First-principles data

tetragonal Ag1 Al5 Ga1 Sr1 (P4mm, #99) by DFT-PBEsol => bulk modulus K 68 GPa
pseudobrookite Sc2TiO5 by SevenNet-0 (machine-learned potential) => bulk modulus K 157 GPa
Nb2V3Ru3 (Cmmm) by PET-OMat-S (machine-learned potential) => bulk modulus K 222 GPa
tetragonal Ir1 Ru5 Si4 Ta2 (I4/mmm, #139) by DFT (r2SCAN) => bulk modulus K 278 GPa
SrTcO3 (C2/m) by DFT-PBEsol => bulk modulus K 95 GPa
KSrBi (P4/nmm) by DFT (LDA) => bulk modulus K 18 GPa
orthorhombic O4 Sc1 W1 (Cmmm, #65) by PET-OMat-S (machine-learned potential) (remark: doubtful: it relaxed to a cell whose proportions differ from the given one's by over 8%) => bulk modulus K 191 GPa
orthorhombic Al1 Ca6 Mg5 (Immm, #71) by PET-MAD-S 1.6 (machine-learned potential) => bulk modulus K 27 GPa
KRbLi2Te2 (P4mm) by hybrid DFT (HSE06) => bulk modulus K 19 GPa
tetragonal Ba3 Cu2 O6 (I4/mmm, #139) by DFT-PBEsol => bulk modulus K 105 GPa
orthorhombic Bi1 Sc4 Te3 (Cmmm, #65) by PET-MAD-S 1.6 (machine-learned potential) => bulk modulus K 62 GPa
orthorhombic Cs2 Ni1 Pt2 Se4 (Fmmm, #69) by DFT-PBEsol => bulk modulus K 21 GPa
triclinic Ir2 Rh1 S8 (P-1, #2) by PET-MAD-S 1.6 (machine-learned potential) => bulk modulus K 107 GPa
cubic Ga1 Mn2 Mo1 (Fm-3m, #225) by MACE-MPA-0 (machine-learned potential) => bulk modulus K 220 GPa
orthorhombic Cr3 P3 Ta1 Ti2 (Amm2, #38) by DFT (r2SCAN) => bulk modulus K 232 GPa
hexagonal B2 Ge1 Nb4 Sn1 (P-6m2, #187) by PET-OMat-S (machine-learned potential) => bulk modulus K 155 GPa
tetragonal As4 Ge1 Mg2 Si1 (I-4, #82) by DFT-PBEsol => bulk modulus K 60 GPa
tetragonal Au2 Nb1 Zn3 (P4/mmm, #123) by DFT-PBEsol => bulk modulus K 150 GPa
rhombohedral Br6 Ga2 Pb1 (R3, #146) by DFT (LDA) => bulk modulus K 21 GPa
orthorhombic As1 Cd1 Ge1 P1 (I212121, #24) by DFT (r2SCAN) => bulk modulus K 68 GPa
CsCl-type H4NF by DFT (r2SCAN) => bulk modulus K 55 GPa
orthorhombic K1 Li2 Sb1 (Pmmn, #59) by DFT (LDA) => bulk modulus K 19 GPa
monoclinic Cl1 F2 Ge1 K1 (P21/m, #11) by DFT-PBEsol => bulk modulus K 11 GPa
tetragonal Al1 In2 Zr1 (I4/mmm, #139) by DFT-PBEsol => bulk modulus K 95 GPa
trigonal strontium arsenide (P-3m1, #164) by DFT (r2SCAN) (remark: doubtful: it relaxed to a cell whose proportions differ from the given one's by over 8%) => bulk modulus K 25 GPa
Li3CeBiAs (C2/m) by PET-OMat-S (machine-learned potential) => bulk modulus K 40 GPa
RbTlIn2Cl4 (P2/m) by PET-MAD-S 1.6 (machine-learned potential) => bulk modulus K 19 GPa
orthorhombic Pt3 Ti2 (Cmcm, #63) by PET-MAD-S 1.6 (machine-learned potential) => bulk modulus K 171 GPa
tetragonal Ni1 Pt4 V5 (P4/mmm, #123) by PET-OMat-S (machine-learned potential) => bulk modulus K 225 GPa
WNi4 (C2/m) by PET-OMat-S (machine-learned potential) (remark: doubtful) => bulk modulus K 206 GPa
monoclinic La1 Rh1 Si2 (P21/m, #11) by DFT-PBEsol => bulk modulus K 126 GPa
monoclinic Li3 Lu3 S1 Se5 (Cm, #8) by PET-MAD-S 1.6 (machine-learned potential) => bulk modulus K 46 GPa